Task: estimate the r²SCAN result for tetragonal La2MgCu in #123.
Answer: colour CIELAB (L*) 81, colour CIELAB (a*) 4, colour CIELAB (b*) -1 and colour CIELAB (C*) 4

Task: estimate the r²SCAN result for FeCo4 in I4/mmm.
Answer: colour CIELAB (L*) 76, colour CIELAB (a*) -1, colour CIELAB (b*) -3 and colour CIELAB (C*) 3

Task: estimate the r²SCAN result for YZr2Al2 in P4/mbm.
Answer: colour CIELAB (L*) 72, colour CIELAB (a*) 1, colour CIELAB (b*) 2 and colour CIELAB (C*) 2

Q: What does r²SCAN give for cubic ZrRhIrAl in #216?
A: The colour CIELAB (L*) is 71, the colour CIELAB (a*) is 10, the colour CIELAB (b*) is 7 and the colour CIELAB (C*) is 12.